{"formula": "gas-phase reaction Ag(hfac)(C2Me2) → Ag(hfac) + butyne", "case": "C2Me2: 2-butyne, butyne: 2-butyne, hfac: hexafluoroacetylacetonato", "xc": "a collision-limit estimate on ωB97M-V//PBE0-D3(BJ)", "remark": "not checked against measurements", "upper bound on log10(k∞/s⁻¹) at 200 °C": 6.7, "upper bound on log10(k∞/s⁻¹) at 300 °C": 8.7, "upper bound on log10(k∞/s⁻¹) at 400 °C": 10.1}
{"formula": "gas-phase reaction AlMe2(O2CH) → AlMe2 + O2CH", "xc": "a collision-limit estimate on ωB97M(2)//PBE0-D3(BJ)", "remark": "not checked against measurements", "upper bound on log10(k∞/s⁻¹) at 200 °C": -45.2, "upper bound on log10(k∞/s⁻¹) at 300 °C": -33.9, "upper bound on log10(k∞/s⁻¹) at 400 °C": -26.0}
{"formula": "gas-phase reaction InH3 → InH2 + H", "xc": "a collision-limit estimate on ωB97M-V//PBE0-D3(BJ)", "remark": "not checked against measurements", "upper bound on log10(k∞/s⁻¹) at 200 °C": -16.6, "upper bound on log10(k∞/s⁻¹) at 300 °C": -10.7, "upper bound on log10(k∞/s⁻¹) at 400 °C": -6.6}
{"formula": "gas-phase reaction Y(NHMe)3 → Y(NHMe)2 + NHMe", "xc": "a collision-limit estimate on ωB97M-V//PBE0-D3(BJ)", "remark": "not checked against measurements", "upper bound on log10(k∞/s⁻¹) at 200 °C": -22.4, "upper bound on log10(k∞/s⁻¹) at 300 °C": -15.2, "upper bound on log10(k∞/s⁻¹) at 400 °C": -10.1}
{"formula": "gas-phase reaction Ga(NH2)2(NMe2) → Ga(NH2)(NMe2) + NH2", "xc": "a collision-limit estimate on ωB97M(2)//PBE0-D3(BJ)", "remark": "not checked against measurements", "upper bound on log10(k∞/s⁻¹) at 200 °C": -23.1, "upper bound on log10(k∞/s⁻¹) at 300 °C": -15.9, "upper bound on log10(k∞/s⁻¹) at 400 °C": -10.8}
{"formula": "gas-phase reaction SnH3(OSiMe3) → SnH3 + OSiMe3", "xc": "a collision-limit estimate on r²SCAN-D4//PBE0-D3(BJ)", "remark": "not checked against measurements", "upper bound on log10(k∞/s⁻¹) at 200 °C": -23.0, "upper bound on log10(k∞/s⁻¹) at 300 °C": -15.8, "upper bound on log10(k∞/s⁻¹) at 400 °C": -10.8}
{"formula": "gas-phase reaction GaMe3(OH2) → GaMe3 + H2O", "xc": "a collision-limit estimate on ωB97M(2)//PBE0-D3(BJ)", "remark": "not checked against measurements; at the collision or kT/h limit", "upper bound on log10(k∞/s⁻¹) at 400 °C": 13.1}
{"formula": "gas-phase reaction Ge(OEt)2 → Ge(OEt) + OEt", "xc": "a collision-limit estimate on ωB97M-V//PBE0-D3(BJ)", "remark": "not checked against measurements", "upper bound on log10(k∞/s⁻¹) at 200 °C": -22.1, "upper bound on log10(k∞/s⁻¹) at 300 °C": -14.7, "upper bound on log10(k∞/s⁻¹) at 400 °C": -9.5}
{"formula": "gas-phase reaction [ZnClI]2 → 2 ZnClI", "xc": "a collision-limit estimate on ωB97M(2)//PBE0-D3(BJ)", "remark": "not checked against measurements", "upper bound on log10(k∞/s⁻¹) at 200 °C": 7.4, "upper bound on log10(k∞/s⁻¹) at 300 °C": 9.1, "upper bound on log10(k∞/s⁻¹) at 400 °C": 10.4}
{"formula": "gas-phase reaction BMeF2 → BMeF + F", "xc": "a collision-limit estimate on ωB97M-V//PBE0-D3(BJ)", "remark": "not checked against measurements", "upper bound on log10(k∞/s⁻¹) at 200 °C": -62.1, "upper bound on log10(k∞/s⁻¹) at 300 °C": -48.2, "upper bound on log10(k∞/s⁻¹) at 400 °C": -38.5}
{"formula": "gas-phase reaction AgCl(py) → AgCl + pyridine", "case": "py: pyridine", "xc": "a collision-limit estimate on r²SCAN-D4//PBE0-D3(BJ)", "remark": "not checked against measurements", "upper bound on log10(k∞/s⁻¹) at 200 °C": 1.7, "upper bound on log10(k∞/s⁻¹) at 300 °C": 4.5, "upper bound on log10(k∞/s⁻¹) at 400 °C": 6.4}
{"formula": "gas-phase reaction Co(acac)3 → Co(acac)2 + acac", "case": "acac: acetylacetonato", "xc": "a collision-limit estimate on ωB97M(2)//PBE0-D3(BJ)", "remark": "not checked against measurements; the functionals disagree widely", "upper bound on log10(k∞/s⁻¹) at 200 °C": -4.9, "upper bound on log10(k∞/s⁻¹) at 300 °C": 0.1, "upper bound on log10(k∞/s⁻¹) at 400 °C": 3.5}